Computed values

formula  space group  functional  average volume of scandium atoms by Bader partitioning [Å3]  average volume of magnesium atoms by Bader partitioning [Å3]  average volume of nickel atoms by Bader partitioning [Å3]
NiMgSc3  P21/m  DFT-r2SCAN  17.6  30.8  25.0